Sulfur-site carbon (site 1 of 3) in orthorhombic GeS<sub>2</sub> (germanium disulphide) (Fdd2, No. 43) (1-in-24 replacement) was studied in PBEsol, where its ΔE<sub>sub</sub> equals 5.03 eV.
Rhodium-site palladium in hexagonal Rh<sub>3</sub>W (P6<sub>3</sub>/mmc, No. 194) (1-in-18 replacement) was studied in r2SCAN, where its ΔE<sub>sub</sub> equals 0.55 eV.
Within vdW-DF-C09, Se substituting for Te (site 1 of 3) in MgTe (R3m) (1 in 21) (remark: doubtful: it includes the strain energy of another functional's geometry) is found to have a ΔE<sub>sub</sub> of -0.80 eV.
Within r2SCAN+rVV10, Hg substituting for Ga in CdGaNO (Pca21) (1 in 8) is found to have a ΔE<sub>sub</sub> of 5.40 eV.
Titanium-site zirconium in monoclinic Ni<sub>2</sub>TiTe<sub>3</sub> (P2<sub>1</sub>/m, No. 11) (1-in-4 replacement) was studied in SevenNet-l3i5 (machine-learned potential) (remark: doubtful: it includes the strain energy of another functional's geometry), where its ΔE<sub>sub</sub> equals -0.33 eV.
Zinc-site indium in tetragonal ZnSr<sub>4</sub>Ba (P4/mmm, No. 123) (1-in-4 replacement) was studied in BEEF-vdW (remark: doubtful: it includes the strain energy of another functional's geometry), where its ΔE<sub>sub</sub> equals -0.43 eV.
Barium-site calcium in MgZn2-type Mg<sub>2</sub>Ba (1-in-12 replacement) was studied in PET-OMat-S (machine-learned potential), where its ΔE<sub>sub</sub> equals 0.03 eV.
Within r2SCAN, titanium-site aluminum in monoclinic Ta<sub>2</sub>TiMgO<sub>8</sub> (C2, No. 5) (1-in-4 replacement) is found to have a ΔE<sub>sub</sub> of 3.08 eV.